First-principles data

HfZr3Se8 (Pmm2)
functional: SevenNet-l3i5 (machine-learned potential)
remark: doubtful: it relaxed to a cell whose proportions differ from the given one's by over 8%
atomic volume: 24 Å³/atom

Pt6Ge2Si (P-62m), -1% uniaxial strain along [1-100]
functional: SevenNet-0 (machine-learned potential)
atomic volume: 16 Å³/atom